Calculated properties

monoclinic Th<sub>2</sub>SiP<sub>6</sub>O<sub>21</sub> in P2<sub>1</sub>; PET-MAD, harmonic, on a structure that the potential relaxed and DFT didn't; lowest cell-doubling zone-boundary phonon frequency (MLIP, imaginary modes shown as negative) 23 1/cm; imaginary soft-mode frequency from an ML potential (most negative value, 0 if none) 0 1/cm; maximum phonon frequency (machine-learning potential) 1251 1/cm; mean phonon frequency ⟨ω⟩ (MLIP) 504 1/cm; upper edge divided by lower edge of the lowest-frequency gap in the phonon spectrum computed with a machine-learning force field (1 without a gap) 1.02; ZPE (MLIP) 93.8 meV per atom